First-principles data

## reactant complex of the gas-phase abstraction Ni(tmeda)Cl2 + NH2 → Ni(CH3N(CH2)CH2CH2N(CH3)CH3)Cl2 + NH3, doublet; tmeda: tetramethylethylenediamine
ωB97X-D3(BJ) results
remark: spin-contaminated
S_rel (298 K, 1 bar, separated reactants as zero): -165.8 J/(mol K)
length of the extra nickel-nitrogen bond connecting the two reaction partners: 1.98 Å
MBO of the extra Ni–N bond between the two reactants: 0.67
Hirshfeld partial charge summed over the first reactant's atoms: -0.02 e
excess of spin-up over spin-down electrons on the first reactant's atoms: 1.59

## encounter complex for gas-phase conversion of TiHI3 and BH3 into TiH2I2 and BH2I by ligand exchange, singlet
ωB97X-D3(BJ) results
S_rel (298 K, 1 bar, separated reactants as zero): -160.2 J/(mol K)
length of the extra titanium-boron bond connecting the two reaction partners: 2.10 Å
MBO of the extra Ti–B bond between the two reactants: 0.74
length of the extra titanium-hydrogen bond connecting the two reaction partners: 1.92 Å
MBO of the extra Ti–H bond between the two reactants: 0.30
length of the extra hydrogen-boron bond connecting the two reaction partners: 1.26 Å